Compound	Symmetry	System	Theory	Remark	Result
tetragonal Li-Sc-Ru compound LiSc3Ru2	P4/mmm, #123	-	r²SCAN	-	density 5.07 g/cm³; energy above competing phases 18 meV/atom; cohesive energy 4.83 eV/atom; states at Fermi level 0.48 per eV per atom
tetragonal silicon ditelluride	I-42d, #122	-	a calculation of effective masses (r2SCAN on HSE06+D3's structure, without spin-orbit coupling)	-	distance from the electrons' edge to the other spin's 0.00 eV; electrons' distance to the next band at their edge 0.05 eV; holes' least distance to the next band, among the states near their edge 0.33 eV; hole mass in the lightest direction 0.36 mₑ; hole mass in the heaviest direction 0.59 mₑ; distance from the holes' edge to the other spin's 0.00 eV
SrMgNi(PO4)2	P-1	(-111) surface	r2SCAN+U	-	surface energy 0.7 J/m²
Ba3MoN3	P63/m	-	HSE06	without scattering by electrons; metallic, and in good metals electrons carry most of the heat; the lattice part leaves out scattering by electrons, so may be too high	lattice thermal conductivity along a at 300 K by the Boltzmann equation in HSE06 1.42 W/(m K); lattice thermal conductivity along b at 300 K by the Boltzmann equation in HSE06 1.42 W/(m K); lattice thermal conductivity along c at 300 K by the Boltzmann equation in HSE06 3.32 W/(m K); mean lattice thermal conductivity with one isotope of each element at 300 K by the Boltzmann equation in HSE06 2.06 W/(m K); lattice thermal conductivity in its best direction at 300 K by the Boltzmann equation in HSE06 3.32 W/(m K)
tetragonal Cu4GeO4	P42/n, #86	-	r²SCAN	-	lattice thermal conductivity along a at 300 K by the Boltzmann equation in r2SCAN 2.35 W/(m K); lattice thermal conductivity along b at 300 K by the Boltzmann equation in r2SCAN 2.35 W/(m K); lattice thermal conductivity along c at 300 K by the Boltzmann equation in r2SCAN 1.73 W/(m K); free path beyond which half of the heat is carried at 300 K by the Boltzmann equation in r2SCAN 14.3 nm; mean lattice thermal conductivity with one isotope of each element at 300 K by the Boltzmann equation in r2SCAN 2.16 W/(m K); share of the heat-carrying phonons' scattering that is by four-phonon collisions at 300 K by the Boltzmann equation in r2SCAN 25.4 %
rhombohedral CaHgO2 (calcium mercury oxide)	R-3m, #166	-	r2SCANh	-	calculated band gap 3.7 eV
CuAl5S8	F-43m	-	DD-r2SCANH with spin-orbit coupling	-	excess of the least direct gap over the band gap by DD-r2SCANH 0.02 eV
Heusler LiNi2Ge	Fm-3m	-	r²SCAN	-	plasma energy in r2SCAN 6.51 eV; resistivity at 300 K of a square wire 8 nm wide in r2SCAN 20.5 μΩ cm; phonon-limited resistivity at 77 K by Ziman's formula in r2SCAN 1.59 μΩ cm; Drude lifetime of the electrons at 300 K in r2SCAN 12.2 fs; rise of the phonon-limited resistivity with temperature at 300 K in r2SCAN 0.362 % per K; ratio of the highest to the lowest resistivity by direction 1.00
monoclinic Zr-Co-In-Sn compound Zr4Co2In3Sn2	P2/m, #10	-	r²SCAN	-	net magnetic moment 0.0 μB per atom
tetragonal TaNi4P2 (tantalum nickel phosphide)	P42/mnm, #136	(110) facet, nonmagnetic calculation	r²SCAN	-	surface energy 2.0 J/m²
monoclinic Ni2Si(P2O7)2	C2/c, #15	-	r2SCAN+U	-	bulk modulus 79 GPa
1T-HfTe2	P-3m1	-	r2SCAN+D4	-	formation energy -1.0 eV per atom
tetragonal La-Pd-Sn compound LaPdSn3	I4mm, #107	-	r²SCAN	-	volume 26 Å³ per atom
orthorhombic Pd6Se (palladium selenide)	Pnma, #62	-	r²SCAN	-	density 10.67 g/cm³; energy above competing phases 80 meV/atom; cohesive energy 3.91 eV/atom; states at Fermi level 0.67 per eV per atom
BaSb2B2O7	R32	-	r2SCAN, of the electrons alone, at long wavelengths	-	birefringence 0.259; refractive index 1.989
monoclinic InSb3Se6	P21/m, #11	-	r2SCAN+rVV10	-	volume 28 Å³ per atom
Ag2AlBSe4	I-4	-	r2SCAN+rVV10	-	calculated least direct gap 1.87 eV
tetragonal Tl-In compound TlIn4	I4/m, #87	-	r2SCAN+rVV10, from the Fermi surface	-	mean plasma frequency 8.85 eV
Mg4CdSe5	Cmc21	-	r²SCAN	-	density 3.76 g/cm³; cohesive energy 3.39 eV/atom
monoclinic TiV2O4 (titanium vanadium oxide)	C2/m, #12	temperature: 300	Boltzmann equation in PET-OMat, on a structure that the potential relaxed and DFT didn't	without scattering by spins	lattice thermal conductivity along b at 300 K by the Boltzmann equation in a learned potential 9.85 W/(m K); lattice thermal conductivity along c at 300 K by the Boltzmann equation in a learned potential 7.71 W/(m K)
tetragonal Nb2B (niobium boride)	I4/mcm, #140	-	r²SCAN	-	density 7.92 g/cm³; energy above competing phases 91 meV/atom; cohesive energy 6.83 eV/atom; states at Fermi level 0.55 per eV per atom
monoclinic CsInI2 (cesium indium iodide)	P21/c, #14	-	r2SCAN+rVV10	-	calculated band gap 2.1 eV
orthorhombic LaAsTe	Pnma, #62	-	r2SCANh	-	calculated least direct gap 0.59 eV; density 6.56 g/cm³; energy above competing phases -43 meV/atom
monoclinic Mg3SeS2	Cc, #9	-	r2SCAN+rVV10	-	lattice thermal conductivity in its best direction at 300 K by the Boltzmann equation in r2SCAN 13.98 W/(m K)
monoclinic AlCrW2O8 (aluminum chromium tungsten oxide)	P2/c, #13	-	r2SCAN+U	-	free path beyond which half of the heat is carried at 300 K by the Boltzmann equation in r2SCAN+U 60.8 nm; share of the heat-carrying phonons' scattering that is by four-phonon collisions at 300 K by the Boltzmann equation in r2SCAN+U 3.2 %
ScTi4N5	Immm	-	r²SCAN	-	spread of the superconducting gap over the Fermi surface in r2SCAN 52 %; coherence length without defects in r2SCAN 59 nm; London penetration depth without defects in r2SCAN 42 nm; product of λ and the phonons' mean square energy in r2SCAN 1154 meV²; logarithmic mean energy of the phonons that couple in r2SCAN 32.6 meV
tetragonal Ag2HgSiTe4	I-42m, #121	-	HSEsol	-	calculated least direct gap 0.67 eV; calculated band gap with spin-orbit coupling 0.43 eV; density 6.52 g/cm³; energy above competing phases -6 meV/atom
tetragonal Sc-Mo compound Sc2Mo	P4/nmm, #129	wavelength: 633, thickness: 10	PBEsol, from the optical spectrum	-	plasma energy of the free electrons 3.21 eV
tetragonal Zr2Cu	-	(101) facet	r²SCAN	-	surface energy 2.0 J/m²
Fe5Co24	I-43m	-	r²SCAN	-	largest atomic moment 3.14 μB; magnetisation 2.11 T; size of the spin polarisation at Fermi level 73 %; lead of parallel spins over the best other order 41 meV per magnetic atom
monoclinic GePN3	Cc, #9	temperature: 300	Boltzmann equation in r2SCAN	-	mean lattice thermal conductivity at 300 K by the Boltzmann equation in r2SCAN 51.05 W/(m K); lattice thermal conductivity in its worst direction at 300 K by the Boltzmann equation in r2SCAN 43.95 W/(m K); ratio of the best direction's lattice thermal conductivity to the worst's at 300 K by the Boltzmann equation in r2SCAN 1.32; mean width of the phonons, as a share of their frequency, in r2SCAN at 300 K 0.5 %; share of the lattice thermal conductivity that is tunnelling between modes in r2SCAN at 300 K 0.17 %
MnFeP2	Pmc21	-	r²SCAN	-	density 6.06 g/cm³; energy above competing phases 4 meV/atom; cohesive energy 4.17 eV/atom; states at Fermi level 0.32 per eV per atom